## tetragonal HfTiO4 (hafnium titanate) [I-4m2], shear strain of +0.75% between the [110] and [001] directions
PBE results
remark: doubtful: the cells may differ in a second way, such as a distortion that only some of them made, so their differences needn't come from the stated change
ΔE vs. the undeformed cell: -1.611 meV atom⁻¹
σ_shear: 0.522 GPa

## hexagonal Ti3Al3C5 [P63/mmc], +1% biaxial strain parallel to (0001)
PET-OMat-S (machine-learned potential) results
ΔE vs. the undeformed cell: 3.120 meV atom⁻¹
average in-plane stress (σxx + σyy)/2 (tensile > 0): 4.604 GPa

## trigonal TiSiC2 [P3m1], +2.4% biaxial strain parallel to (0001)
PET-OMAD-S+D3(BJ) (machine-learned potential) results
ΔE vs. the undeformed cell: 14.06 meV atom⁻¹
average in-plane stress (σxx + σyy)/2 (tensile > 0): 7.896 GPa

## HfZrO4 [Pmmn], -1% uniaxial strain along [100]
PBE results
ΔE vs. the undeformed cell: 0.807 meV atom⁻¹
stress along the uniaxial loading direction (positive for tension): -2.158 GPa

## C, sheet, -1% uniaxial strain in its plane, at right angles to a shortest lattice vector
rSCAN results
remark: doubtful: the k-mesh, or the interpolation on it, may be too coarse
ΔE vs. the undeformed cell: 2.518 meV atom⁻¹
uniaxial stress (tension positive): -3.226 N/m

## Sr5Sb3O12 [P-1], +1.6% uniaxial strain along [010]
MACE-MPA-0 (machine-learned potential) results
ΔE vs. the undeformed cell: 1.531 meV atom⁻¹
stress along the uniaxial loading direction (positive for tension): 2.093 GPa

## trigonal TiMoSTe3 [P3m1], -1.5% strain applied along the [0001] axis
LDA results
ΔE vs. the undeformed cell: 0.848 meV atom⁻¹
stress along the uniaxial loading direction (positive for tension): -0.748 GPa

## cubic RuW7 [Im-3m], +0.8% strain applied along the [111] axis
GFN1-xTB (tight binding) results
ΔE vs. the undeformed cell: 1.262 meV atom⁻¹
stress along the uniaxial loading direction (positive for tension): 2.888 GPa

## rhombohedral InGaNAs [R3m], +2% strain applied along the [0001] axis
SevenNet-l3i5 (machine-learned potential) results
ΔE vs. the undeformed cell: 2.755 meV atom⁻¹
stress along the uniaxial loading direction (positive for tension): 2.219 GPa

## hexagonal Zr2N2S [P63/mmc], -1.5% strain applied along the [1-100] axis
PET-MAD-S 1.6 (machine-learned potential) results
ΔE vs. the undeformed cell: 1.608 meV atom⁻¹
stress along the uniaxial loading direction (positive for tension): -2.318 GPa

## Fe3Ni3AlSb [Amm2], -1.5% biaxial strain in the (001) plane
SevenNet-l3i5 (machine-learned potential) results
ΔE vs. the undeformed cell: 3.548 meV atom⁻¹
average in-plane stress (σxx + σyy)/2 (tensile > 0): -3.082 GPa

## Ce3Tl [Pm-3m], +3% biaxial strain in the (001) plane, other dimensions held
r2SCAN results
remark: doubtful
ΔE vs. the undeformed cell: 11.68 meV atom⁻¹
average in-plane stress (σxx + σyy)/2 (tensile > 0): 2.723 GPa

## tetragonal Ba2AlTaO6 (barium aluminum tantalate) [P4/mmm], +2% biaxial strain parallel to (001)
MACE-MPA-0 (machine-learned potential) results
ΔE vs. the undeformed cell: 8.759 meV atom⁻¹
average in-plane stress (σxx + σyy)/2 (tensile > 0): 5.108 GPa

## orthorhombic PtCo3Si4 [Amm2], +1.5% (010) biaxial strain, out-of-plane dimension fixed
MACE-MPA-0 (machine-learned potential) results
ΔE vs. the undeformed cell: 6.625 meV atom⁻¹
average in-plane stress (σxx + σyy)/2 (tensile > 0): 5.651 GPa

## orthorhombic Al2AsSb [C222], -3% strain applied along the [100] axis
PBEsol results
ΔE vs. the undeformed cell: 4.323 meV atom⁻¹
stress along the uniaxial loading direction (positive for tension): -1.699 GPa

## Bi3SbTe6, sheet, ε = +2% along the shortest lattice translation, zero transverse strain
PET-MAD-S 1.6+D3(BJ) (machine-learned potential) results
ΔE vs. the undeformed cell: 1.899 meV atom⁻¹
uniaxial stress (tension positive): 0.915 N/m

## monoclinic ScInNb2O8 [P2], shear strain of +4.5% between the [001] and [010] directions
PBEsol results
ΔE vs. the undeformed cell: 4.607 meV atom⁻¹
σ_shear: 2.716 GPa

## rhombohedral CdZnSe2 [R3m], +1% biaxial strain parallel to (0001)
PET-OMAD-S+D3(BJ) (machine-learned potential) results
ΔE vs. the undeformed cell: 1.539 meV atom⁻¹
average in-plane stress (σxx + σyy)/2 (tensile > 0): 0.999 GPa

## orthorhombic YSc5N6 [Pmmm], -1.6% biaxial strain parallel to (001)
PBEsol results
ΔE vs. the undeformed cell: 9.170 meV atom⁻¹
average in-plane stress (σxx + σyy)/2 (tensile > 0): -7.779 GPa

## trigonal PtPdTe2Se2 [P3m1], +1% strain applied along the [11-20] axis
PET-MAD-S 1.6 (machine-learned potential) results
ΔE vs. the undeformed cell: 0.650 meV atom⁻¹
stress along the uniaxial loading direction (positive for tension): 0.899 GPa

## trigonal Ge2SbAlTe5 [P3m1], +2% biaxial strain parallel to (0001)
rev-vdW-DF2 results
ΔE vs. the undeformed cell: 5.298 meV atom⁻¹
average in-plane stress (σxx + σyy)/2 (tensile > 0): 1.455 GPa

## rhombohedral Pb4GeSeTe4 [R3m], +1.6% (0001) biaxial strain, out-of-plane dimension fixed
PBEsol results
ΔE vs. the undeformed cell: 4.550 meV atom⁻¹
average in-plane stress (σxx + σyy)/2 (tensile > 0): 1.505 GPa

## C15 LaNi2 [Fd-3m], -1% biaxial strain parallel to (110)
PET-OMat-S (machine-learned potential) results
ΔE vs. the undeformed cell: 1.236 meV atom⁻¹
average in-plane stress (σxx + σyy)/2 (tensile > 0): -1.228 GPa

## monoclinic InGa2AlO6 [Cm], +3% strain applied along the [010] axis
PBE results
remark: doubtful: it includes the strain energy of another functional's geometry
ΔE vs. the undeformed cell: 1.668 meV atom⁻¹

## rhombohedral YBiCr2O6 [R3], +1.2% biaxial strain parallel to (0001)
MACE-MPA-0 (machine-learned potential) results
ΔE vs. the undeformed cell: 3.087 meV atom⁻¹
average in-plane stress (σxx + σyy)/2 (tensile > 0): 3.194 GPa

## Sc2InAl3N6 [Amm2], +1% biaxial strain in the (001) plane
PET-OMAD-S (machine-learned potential) results
ΔE vs. the undeformed cell: 2.113 meV atom⁻¹
average in-plane stress (σxx + σyy)/2 (tensile > 0): 3.346 GPa

## wurtzite lithium fluoride [P63mc], +1% biaxial strain parallel to (11-20)
WC results
ΔE vs. the undeformed cell: 0.121 meV atom⁻¹
average in-plane stress (σxx + σyy)/2 (tensile > 0): 0.628 GPa

## Ba2SrTi3O9 [Cmmm], -2% biaxial strain in the (001) plane
r2SCAN results
ΔE vs. the undeformed cell: 12.47 meV atom⁻¹
average in-plane stress (σxx + σyy)/2 (tensile > 0): -7.998 GPa

## beta-tin(IV) nitride [P63/m], +0.75% strain applied along the [0001] axis
SevenNet-l3i5+D3(BJ) (machine-learned potential) results
ΔE vs. the undeformed cell: 0.586 meV atom⁻¹
stress along the uniaxial loading direction (positive for tension): 1.439 GPa

## Ca3Ga2O5Cl2 [I4/mmm], -2% uniaxial strain along [110]
SevenNet-0+D3(BJ) (machine-learned potential) results
ΔE vs. the undeformed cell: 3.387 meV atom⁻¹
stress along the uniaxial loading direction (positive for tension): -3.913 GPa

## Mg3SeTe2 [P3m1], +1% biaxial strain in the (0001) plane
BLYP results
ΔE vs. the undeformed cell: 1.304 meV atom⁻¹
average in-plane stress (σxx + σyy)/2 (tensile > 0): 0.661 GPa

## orthorhombic Ba3ZrTi2O9 [Cmm2], +1.6% biaxial strain parallel to (100)
PBEsol results
ΔE vs. the undeformed cell: 5.446 meV atom⁻¹
average in-plane stress (σxx + σyy)/2 (tensile > 0): 4.229 GPa